Computed values

Crystal  Case  Functional  Remark  Mean F-Mo ICOHP (added F bonded to 3 Mo) [eV]  Mean F-Mo bond order ICOBI (added F bonded to 3 Mo)
F adsorbed on clean Mo(110), coverage 7.2 nm⁻²  0.84 nm² cell  r2SCAN+rVV10  from a provisional projection  -1.82  0.19